First-principles data

the reaction VOBr⁺(g) → VBr⁺(g) + O(g) was studied in ωB97M-V//ωB97X-D3(BJ) (remark: not checked against measurements; unsure, as CCSD(T) disagrees), where its energy of dissociation at 0 K equals 4.83 eV.

the gas-phase ion-pair formation e⁻ + Ti(NH2)2(NMe2) → Ti(NH2)(NMe2)⁺ + NH2⁻ + e⁻ was studied in r2SCAN-D4//ωB97X-D3(BJ) (remark: not checked against measurements), where its reaction threshold energy from thermochemistry at 0 K equals 9.50 eV.

Si-N bond scission by aqueous HF in Si(NH2)2F-NHSiH3 (a model cluster for Si3N4) (4 further explicit waters, etchant at 1 mol/L, associative path) was studied in ωB97M-V/SMD//B3LYP-D4 (remark: this method missed its lab check), where its G_rel of the reactant complex (RC) at 25 °C, with the infinitely separated reactants set to zero equals 15.1 kJ/mol, its ΔG_TS1 relative to the sum of the isolated reactants (Si–F bond making, T = 25 °C) equals 19.8 kJ/mol, its Gibbs free energy of the first intermediate (adduct) relative to the separated reactants at 25 °C equals -46.5 kJ/mol, its relative free energy of TS2 at 25 °C (Si-O bond formation, separated reactants taken as zero) equals 7.9 kJ/mol, its ΔG of the second intermediate vs. separated reactants (adduct, 25 °C) equals 1.5 kJ/mol and its ΔG‡ of TS3 (step with 2 H transfers) with respect to the separated reactants at 25 °C equals 9.5 kJ/mol.

An O atom (of a hydroxyl; neighbours Ga at 2.11 Å (which has 5 O), Zn at 2.11 Å (6 O), In at 2.19 Å (5 O); H at 0.969 Å; 0.97 Å from the defect) at interstitial H (charge +1; as a hydroxyl; nearest metals Ga at 2.6 Å, In at 2.6 Å, Zn at 2.6 Å, Zn at 2.9 Å and Ga at 3.2 Å) in am-InGaZnO4 was studied in LAK on r2SCAN geometries (remark: such values missed their lab check; a learned potential made the glass; includes a lasting rearrangement of the glass), where its electric quadrupole coupling constant C_Q of the O-17 nucleus equals -6.06 MHz and its quadrupolar asymmetry equals 0.43.